orthorhombic bismuth indate (Pnma) by HSE06 hybrid DFT → enthalpy of formation -1.3 eV/atom